DFT results

| Compound | Symmetry | Case | Functional | Remark | Result |
|---|---|---|---|---|---|
| InGaZnO4 in a low-density amorphous state at 5.53 g/cm³ | - | Ga atom (neighbours O at 1.82, 1.84, 1.85 and 1.85 Å; nearest metal In at 3.03 Å; 4.74 Å from the defect) at an O vacancy with one H 2.3 Å away (charge 0; as H on metal; the missing O was bonded to 1 Ga and 2 Zn; the metals nearest to the vacant site are Ga at 1.6 Å, Zn at 2.0 Å, Zn at 2.7 Å, Ga at 3.0 Å and Ga at 3.7 Å) | HSE06 on r2SCAN geometries | a learned potential made the glass; the structure isn't a minimum in HSE06; it may ionize in a larger cell; this form is never the stable one in HSE06 | site-projected s spin magnetisation (PAW sphere) 0.002 electrons; p-projected spin density integrated over the atomic PAW sphere 0.002 electrons; d-orbital spin population in the atom's PAW sphere 0.001 electrons |
| amorphous oxide with a metal composition of In:Ga:Zn = 5:1:6 | - | Zn atom (bonded to 4 O; 3.65 Å from the defect) at an O vacancy holding one H (charge +1; as H on metal; the missing O was bonded to 2 In and 2 Zn; nearest metals In at 1.8 Å, In at 2.1 Å, Zn at 2.4 Å, Zn at 2.7 Å and Zn at 2.9 Å) | HSE06 on r2SCAN geometries | such values missed their lab check; a learned potential made the glass; includes a lasting rearrangement of the glass | ⁶⁷Zn NQCC (C_Q) -21.4 MHz |
| diamond cubic Si | Fd-3m | S on Si's site next to Sb on Si's site, charge 0, spin 1/2, about C3v symmetry, nucleus: S with 3 Si at 2.31 Å, part of the defect, 2.31 Å from the atom with the most spin | HSE | the cell is far too small for this state | CQ(³³S) 28.3 MHz; electric field gradient asymmetry parameter 0.00; net spin within the atom's Voronoi cell 0.031 electrons; l = 0 projected spin population in the atom's PAW sphere 0.025 electrons; p-projected spin magnetization within the atom's PAW sphere -0.004 electrons; d-orbital spin population in the atom's PAW sphere 0.003 electrons |
| reaction AlH3(N(CH3)3)* → AlH3* + N(CH3)3* on Al/Sc-terminated Al3Sc(111) precovered with 3.4 N(CH3)2 per nm² | - | 1.16 nm² surface supercell | r2SCAN+rVV10//rev-vdW-DF2 | the same calculation in rev-vdW-DF2 missed its lab check on clean surfaces' barriers; the layer rearranges into a higher form than its reference, and a lower one may exist; an adsorbed state may be short-lived; only an estimate, as no saddle converged | transition-state energy relative to the adsorbed reactant 0.57 eV |
| w-ZnO with 2.08% Ce and 2.08% compensating vacancies on the cation sublattice | - | 0 GPa, one Zn46CeO48 quasirandom supercell, spatially uniform +P to −P switching through P6_3/mmc | r2SCAN+rVV10 | - | V‡ per cation site 22.43 Å³; c/a ratio at the transition state 1.307; computed VBM–CBM gap (at the transition state) 1.42 eV |
| (101) surface of α-cristobalite SiO2 with 4.9 Q³ silanols/nm² | - | band of the rock of CH3 bonded to Si (mixed with the motion of the slab's own bonds; the 3rd highest in wavenumber of 3 such; one mode per cell) at the reacting site before the step O-SiMe3* + AlCl3 → O-AlCl2* + SiMe3Cl (earlier: SiMe3(NMe2) binds at O-H and loses NMe2 as HNMe2), 1.6 nm² supercell | r2SCAN+rVV10 | not checked against measurements; less sure, as it couples to atoms that were held | IR intensity per cell with the field normal to the surface 0.4 km/mol |
| gas-phase ion-pair formation e⁻ + AlMe2(iPr-amd) → AlMe2⁺ + iPr-amd⁻ + e⁻ | - | iPr-amd: N,N'-diisopropylacetamidinato | r2SCAN-D4//ωB97X-D3(BJ) | not checked against measurements | reaction threshold energy from thermochemistry at 0 K 9.46 eV |
| uncovered (110) surface of TiO2 in the rutile structure | - | ligand transfer O* + PCl3 → O-PCl2* + Cl*, which hands Cl to a top Ti atom (originally bonded to 5 O), surface unit cell of 1.15 nm² | r2SCAN+rVV10 | its electronic state is in doubt; other bonds change too; sensitive to the slab's thickness; the saddle covers only a later part of the step; the surface has already gained unpaired spins | ΔE_ZPE for the barrier measured from the adsorbed state 0.00 eV |
| combined attack of HF(aq) and H3O⁺(aq) that cleaves the Si–N bond in silicon nitride modeled as the cluster SiF3-NHSi(NH2)3 | - | associative route in 1 M pre-associated etchant with 3 extra explicit solvent waters | LC-ωPBE-D3(BJ)/SMD//B3LYP-D4 | this method missed its lab check | Gibbs energy change ΔG for forming the prereaction complex from the separated reactants at 25 °C -30.4 kJ mol⁻¹; Gibbs energy change at 25 °C on going from the separated reactants to transition state 1 (Si-F formation accompanied by 2 H transfers) -16.6 kJ mol⁻¹; Gibbs free energy of the first intermediate (adduct) relative to the separated reactants at 25 °C -83.1 kJ mol⁻¹; TS2 free energy referenced to the free reactants (H-transfer step, T = 25 °C) -43.4 kJ mol⁻¹; Gibbs free energy of the second intermediate (adduct) relative to the separated reactants at 25 °C -63.4 kJ mol⁻¹; Gibbs free energy of TS3 (Si-O bond formation) relative to the separated reactants at 25 °C -46.7 kJ mol⁻¹ |
| diamond-cubic Ge | Fd-3m | C on Ge's site next to P on Ge's site, net spin 1 μB at charge 0 and 0 μB at charge -1 | r²SCAN | the pair isn't bound at some charges; this method missed its lab check | transition level ε(0/-) measured from the VBM 0.40 eV; transition level ε(0/-) measured down from the CBM 0.05 eV |
| wurtzite GaN | P63mc | Mn on Ga's site, charge +2, 2 unpaired electrons | r²SCAN | - | on-site spring constant k_min of manganese in the most compliant direction 26.3 eV/Å²; intermediate principal on-site spring constant k_mid of manganese 27.8 eV/Å²; on-site spring constant k_max of manganese in the direction of greatest stiffness 27.8 eV/Å² |
| adsorbed SiH3CH3 on Si-terminated Mo3Si(110) carrying 7.4 pre-adsorbed Br per nm² | - | 1.35 nm² surface supercell | RPBE//rev-vdW-DF2 | a rough estimate, and no saddle | barrier to passage of the molecule through the surface layer, measured from the gas phase 1.62 eV |
| a-InZnO (In:Zn = 1:5) | - | Zn atom (bonded to 4 O at 1.95 to 2.04 Å), pristine structure from quench run 5 | HSE06 on r2SCAN geometries | such values missed their lab check; a learned potential made the glass | ⁶⁷Zn NQCC (C_Q) 32.8 MHz |
| a-InGaO (In:Ga = 2:1) | - | O atom (bonded to 2 In and 1 Ga; 3.16 Å from the defect) at an O vacancy holding two H (charge +2; as one H on metal and a hydroxyl; the missing O was bonded to 2 In and 2 Ga; nearest metals Ga at 1.9 Å, In at 2.2 Å, In at 2.3 Å, Ga at 3.3 Å and Ga at 3.5 Å) | r²SCAN | not checked against measurements; a learned potential made the glass; without the cell's charged background, about 0.2 eV higher per unit of positive charge; with the core hole its sign may differ | initial-state oxygen 1s core-electron binding energy minus its mean value in the film without defects 0.04 eV; initial-state O 1s core-level binding energy shift relative to the same atom in the defect-free structure 0.05 eV |
| the aqueous oxidation of the Si-Si bond of SiH3-SiH3 (a cluster model of silicon) by HO2⁻ | - | 1 further explicit water, etchant at 1 mol/L, multistep oxidation | ωB97M-V/SMD//B3LYP-D4 | this method missed its lab check; the change with temperature is unreliable; with so few waters the barrier may be far off | activation free energy at 80 °C (largest rise from the reactants or any earlier minimum) 45.5 kJ mol⁻¹; log10 of the Eyring rate constant per bond (s⁻¹) at 80 °C and 1 M etchant 6.1 |
| ordered Mg0.75Cd0.25Te | P-43m, no. 215 | Fe(Cd) defect, chemically ordered alloy, elemental reservoirs (Δμi = 0 for all species) | r2SCAN+rVV10 with HSE06 band edges | not checked against measurements | formation energy with the Fermi level at midgap 1.40 eV; favoured charge state with the Fermi energy at the middle of the band gap 0.00 e |
| amorphous In-Ga-Zn oxide (In:Ga:Zn = 2:3:1) | - | Ga atom (bonded to 4 O at 1.82 to 1.90 Å), defect-free, quenched sample 5 | HSE06 on r2SCAN geometries | such values missed their lab check; a learned potential made the glass | quadrupole interaction constant C_Q of the ⁷¹Ga nucleus 16.1 MHz |
| clean InP(001)-2×4 with mixed dimers | - | reaction As(CH3)3(g) → As(CH3)2* + CH3* (dissociative adsorption; As(CH3)2 goes to the P atom and CH3 to the In atom) at the two atoms of one dimer (bare In and bare P), 2.77 nm² cell | transition-state theory on r2SCAN+rVV10 | this method missed its lab check on barriers | common logarithm of the reaction rate in s⁻¹ per open site under 1 Torr of reactant gas at 400 °C -6.0; common logarithm of the reaction rate in s⁻¹ per open site under 1 Torr of reactant gas at 550 °C -4.5; common logarithm of the reaction rate in s⁻¹ per open site under 1 Torr of reactant gas at 700 °C -3.4; log10 k for the surface reaction of the adsorbed reactant (k in s⁻¹, 400 °C) -1.3; log10 k for the surface reaction of the adsorbed reactant (k in s⁻¹, 550 °C) 1.3; log10 k for the surface reaction of the adsorbed reactant (k in s⁻¹, 700 °C) 3.1 |
| As1 Ga1 | F-43m, no. 216 | As vacancy at the Ga core of the sessile vacancy-type Frank partial, 1/3⟨111⟩ partial dislocation, line along ⟨110⟩, fault in the (111) plane, core configuration of lowest energy found, periodic images of the defect 16.0 Å apart along the line | HSE06 on r2SCAN geometries | the same calculation in r2SCAN missed its lab check in Si; includes the potential of a charged line, which depends on the cell; may include the metastable core's own relaxation | defect–dislocation interaction energy, attraction counted as positive, Fermi energy 0.1 eV above the valence band edge 1.08 eV; defect–dislocation interaction energy, attraction counted as positive, Fermi energy 1.22 eV above the valence band edge 2.06 eV |
| zinc-blende Si0.5Ge0.5 | - | vanadium in an interstitial position, an ordered alloy, charge +2, spin 3/2, about Td symmetry, nucleus: Ge with 4 Si at 2.40 to 2.46 Å and 1 V at 2.82 Å, 2.82 Å from the atom with the most spin, mean of 6 alike | r2SCAN on HSE06 geometries | the isotropic part lacks core polarization | isotropic ⁷³Ge hyperfine constant -0.78 MHz; ⁷³Ge axial hyperfine parameter b (defined by A∥ = a + 2b) -1.44 MHz |
| Si–Si bond cleavage in the silicon cluster model SiH3-SiH3 by OH⁻ in aqueous solution | - | 2 additional explicit water molecules, 1 M etchant, associative mechanism | ωB97M-V/C-PCM//B3LYP-D4 | this method missed its lab check | activation free energy at 25 °C (largest rise from the reactants or any earlier minimum) 34.6 kJ mol⁻¹; log10 of the Eyring rate constant per bond (s⁻¹) at 25 °C and 1 M etchant 6.7 |
| nitrogen substituting for oxygen near the interface of amorphous Al2O3 on amorphous InGaZn4O7 | - | 1.0 Å into the amorphous InGaZn4O7 from interface 1, at a site bonded to 1 Al + 2 Ga + 1 Zn, Fermi level at the VBM of amorphous InGaZn4O7, against N2 molecules and O2 molecules | HISS | one site in one model; a nearby site is lower; a lower state of another sort isn't counted; includes a wider rearrangement of the stack; not converged with the cell's size; an unsure charge correction; not checked against measurements | formation energy for a defect charge of +5 -3.23 eV |
| reactant complex of the gas-phase protolysis Al(CH3CH(CH3)O)(CH3)2 + CH3OH → Al(CH3CH(CH3)O)(CH3O)(CH3) + CH4 | - | in the singlet electronic state | ωB97X-D3(BJ) | - | Al-C internuclear distance for the bond broken in going from reactants to products 1.96 Å; Mayer bond order of the reaction's scissile Al–C bond 1.06; H-O internuclear distance for the bond broken in going from reactants to products 0.98 Å; Mayer bond order of the reaction's scissile H–O bond 0.90; Al–O distance (bond formed in the reaction) 1.99 Å; Mayer bond order (MBO) of the Al–O bond created during the reaction 0.46 |
| one Hf atom on suspended single-layer 1H-WSe2 with a vacancy cluster of one W plus its six nearest-neighbour Se atoms | - | - | r2SCAN+rVV10 | not checked against measurements; may not be converged; the empty opening is metastable; leaving the opening costs more | trans-sheet penetration energy barrier measured from the as-landed position 0.10 eV |